| crystal | system | method | Y–O distance to the leaving group [Å] | unsigned wavenumber of the imaginary mode [cm-1] | Y-O distance (forming bond) [Å] | angle of the bond being formed to the leaving-group bond [degrees] |
|---|---|---|---|---|---|---|
| TS2 of aqueous H<sub>3</sub>PO<sub>4</sub> etching of the Y-O bond in Y(OH)<sub>2</sub>(H<sub>2</sub>O)-OSi(OH)<sub>3</sub>, a cluster model of an Y silicate | 3 further explicit waters, etchant at 1 mol/L, a path on which the metal first binds the new group; at this point: Y-O forms | B3LYP-D4/C-PCM | 2.166 | 104 | 2.999 | 78 |